Computed values

gaseous SiH2BrI, name: bromoiodosilane; ωB97M-V//ωB97X-D3(BJ) (remark: not checked against measurements); AEA 0.91 eV; vertical detachment energy of the anion 2.56 eV
gaseous Hf(EtCp)(NMe2)2, name: bis(dimethylamido)(ethylcyclopentadienyl)hafnium; PBE0-D3(BJ)//ωB97X-D3(BJ) (remark: not checked against measurements; more diffuse functions might bind the anion more); AEA 0.07 eV; vertical detachment energy of the anion 0.13 eV
gaseous CF3CO, name: trifluoroacetyl radical; PBE0-D3(BJ)//ωB97X-D3(BJ) (remark: this method's mean absolute error is over its lab check's limit); AEA 1.37 eV
gaseous BMe2(NH3), name: amminedimethylboron; PBE0-D3(BJ)//ωB97X-D3(BJ) (remark: not checked against measurements; the ion is at best metastable; a dipole-bound anion wouldn't show in this basis); adiabatic electron affinity (anion is a weakly bound complex of fragments) -0.66 eV
gaseous B(CH2SiMe3)Cl2, name: dichloro(trimethylsilylmethyl)borane; PBE0-D3(BJ)//ωB97X-D3(BJ) (remark: not checked against measurements; the ion is at best metastable); AEA 0.07 eV; vertical detachment energy of the anion 1.20 eV
gaseous ZrH(NHMe)3, name: hydridotris(methylamido)zirconium; PBE0-D3(BJ)//ωB97X-D3(BJ) (remark: not checked against measurements; the ion is at best metastable); AEA -0.20 eV; vertical detachment energy of the anion 0.30 eV
gaseous B(CH2Ph)Cl2, name: (benzyl)dichloroborane; r²SCAN-D4//ωB97X-D3(BJ) (remark: not checked against measurements); AEA 0.52 eV; vertical detachment energy of the anion 1.45 eV
gaseous Si(nBu)Cl2, name: butyldichlorosilicon; ωB97M-V//ωB97X-D3(BJ); AEA 2.33 eV
gaseous Mo(dmae), name: (2-dimethylaminoethoxo)molybdenum; CCSD(T)//ωB97X-D3(BJ) (remark: not checked against measurements; a ground state's spin is unsure); adiabatic electron affinity including structural rearrangement of the anion 0.48 eV; vertical detachment energy of the rearranged negative ion 0.95 eV
gaseous Co(SiH3), name: (silyl)cobalt; ωB97M-V//ωB97X-D3(BJ) (remark: not checked against measurements; the double hybrid and the other functionals disagree; a ground state's spin is unsure); AEA 0.74 eV; vertical detachment energy of the anion 0.95 eV
gaseous ZnH(NMe2), name: (dimethylamido)hydridozinc; B2GP-PLYP-D3(BJ)//ωB97X-D3(BJ) (remark: not checked against measurements; the ion is at best metastable); AEA -0.29 eV; vertical detachment energy of the anion 0.63 eV
gaseous SiHEt2, name: diethylhydridosilicon; B2GP-PLYP-D3(BJ)//ωB97X-D3(BJ); AEA 0.94 eV
gaseous CF3CH2I, name: 1,1,1-trifluoro-2-iodoethane; r²SCAN-D4//ωB97X-D3(BJ) (remark: not checked against measurements); AEA 1.35 eV; vertical detachment energy of the anion 2.79 eV
gaseous CH2FCl, name: chlorofluoromethane; CCSD(T)//ωB97X-D3(BJ) (remark: not checked against measurements); adiabatic electron affinity (anion is a weakly bound complex of fragments) 0.31 eV
gaseous Ga(OAc), name: (acetato)gallium; ωB97M-V//ωB97X-D3(BJ) (remark: not checked against measurements; more diffuse functions might bind the anion more; the ion is at best metastable); AEA -0.05 eV; vertical detachment energy of the anion 0.13 eV
gaseous NO, name: nitric oxide; ωB97M-V//ωB97X-D3(BJ); AEA 0.11 eV